Calculations on a neutral gold self-interstitial in trigonal intermetallic Au$_5$Cu$_3$Sn$_8$ in P3m1 (48-atom supercell, elemental reference states) with PET-OMat-S (machine-learned potential) yield a formation energy of -0.05 eV.
Calculations on a neutral In vacancy (14-fold site) in CaPd6In6 in C2/m (26-atom cell, from the pure elements) with r2SCAN yield a formation energy of 1.75 eV.
With SevenNet-l3i5 (machine-learned potential), we obtain for the neutral cobalt vacancy in tetragonal BaFeCoP$_2$ (barium iron cobalt phosphide) in I$\bar{4}$m2 (25-atom supercell, elemental reference states) a formation energy of 1.43 eV.
Calculations on the neutral titanium vacancy in tetragonal intermetallic TiTaWRu in P4mm (32-atom supercell, elemental reference states) with MACE-MPA-0 (machine-learned potential) yield a formation energy of 4.18 eV.
Calculations on a neutral C interstitial in Sc2HfB6 in P6/mmm (27-atom cell, from the pure elements) with PBEsol yield a formation energy of 3.50 eV.
With optB88-vdW, we obtain for neutral antisite tantalum on the hafnium sublattice (next to 6 S) in trigonal Hf$_2$TaS$_4$Se$_2$ in P3m1 (36-atom supercell, elemental reference states) (remark: doubtful: it includes the strain energy of another functional's geometry) a formation energy of 2.02 eV.
With r2SCAN+rVV10, we obtain for a neutral Ar interstitial in H6CdI2C2N2O2 in P-1 (30-atom cell, from the pure elements) (remark: doubtful: it includes the strain energy of another functional's geometry) a formation energy of 0.83 eV.
With r2SCAN, we obtain for the neutral boron vacancy in cubic Ti$_2$Ir$_6$B (titanium iridium boride) in Fm$\bar{3}$m (36-atom supercell, elemental reference states) a formation energy of 0.24 eV.
Calculations on the neutral arsenic vacancy in orthorhombic Ga$_4$NP$_2$As in Pmm2 (32-atom supercell, elemental reference states) with r2SCAN yield a formation energy of 2.55 eV.
With PBEsol, we obtain for the neutral strontium vacancy (site 1 of 3) in monoclinic BaSr$_3$Zr$_4$O$_{12}$ (barium strontium zirconium oxide) in Pm (40-atom supercell, elemental reference states) a formation energy of 8.84 eV.
Calculations on a neutral hydrogen interstitial defect in rhombohedral intermetallic SrAg$_2$Zn in R3m (32-atom supercell, elemental reference states) with r2SCAN+D3(BJ) yield a formation energy of -0.34 eV.
Calculations on neutral antisite nickel on the copper sublattice (next to 12 Cu and 1 Ni) in tetragonal intermetallic NiAg$_2$Cu$_4$ in I4mm (35-atom supercell, elemental reference states) with r2SCAN yield a formation energy of 0.13 eV.
With SevenNet-l3i5 (machine-learned potential), we obtain for the neutral iron vacancy (next to 8 Fe) in cubic intermetallic Fe$_3$Ir in Fm$\bar{3}$m (32-atom supercell, Ir-rich conditions) a formation energy of 1.97 eV.
Calculations on the neutral hafnium vacancy (site 4 of 4) in rhombohedral Hf$_4$NbCN$_4$ in R3m (30-atom supercell, elemental reference states) with TM (remark: doubtful: it includes the strain energy of another functional's geometry) yield a formation energy of 2.52 eV.
Calculations on a neutral Al-on-Ti antisite in TiAl7 in P2/m (32-atom cell, Ti-rich) with HSE06 (remark: doubtful: it includes the strain energy of another functional's geometry) yield a formation energy of 1.02 eV.
With PET-OMat-S+D3(BJ) (machine-learned potential), we obtain for neutral antisite gallium on the antimony sublattice (site 3 of 6) in orthorhombic In$_3$Ga$_5$P$_2$Sb$_6$ in Pmm2 (32-atom supercell, elemental reference states) a formation energy of 0.78 eV.
With PET-OMat-S (machine-learned potential), we obtain for a neutral boron interstitial defect in orthorhombic intermetallic Fe$_2$Pt in Pnma (24-atom supercell, Fe-rich conditions) a formation energy of 0.30 eV.
Calculations on neutral antisite zirconium on the aluminum sublattice in trigonal intermetallic Zr$_2$Pd$_4$ZnAl in P$\bar{3}$m1 (72-atom supercell, elemental reference states) with HSE06 (remark: doubtful: it includes the strain energy of another functional's geometry) yield a formation energy of 1.41 eV.
With HSE06, we obtain for neutral antisite gallium on the arsenic sublattice (site 2 of 4) in monoclinic In$_3$Ga$_2$PAs$_4$ in Cm (30-atom supercell, elemental reference states) (remark: doubtful: it includes the strain energy of another functional's geometry) a formation energy of 2.65 eV.
With PBEsol, we obtain for the neutral selenium vacancy (3-fold site) in monoclinic YVOSe$_2$ in C2/m (30-atom supercell, elemental reference states) a formation energy of 3.25 eV.
With r2SCAN, we obtain for a neutral Ni-on-Mg antisite in Mg2Ni3B in R-3m (24-atom cell, from the pure elements) a formation energy of 0.79 eV.
With r2SCAN, we obtain for the neutral silver vacancy (site 2 of 2) in rhombohedral LiAg$_2$BiCl$_6$ (lithium silver bismuth chloride) in R3 (30-atom supercell, elemental reference states) a formation energy of 1.17 eV.
Calculations on a neutral Te-on-Ga antisite (next to 1 In, 1 Se and 2 Te) in a sheet of In6Ga2TeSe7 (32-atom cell, from the pure elements) with PBEsol yield a formation energy of 1.98 eV.
Calculations on neutral antisite copper on the arsenic sublattice in orthorhombic Cu$_3$AsSe$_4$ in Pmn2$_1$ (32-atom supercell, elemental reference states) with SevenNet-l3i5 (machine-learned potential) yield a formation energy of 0.21 eV.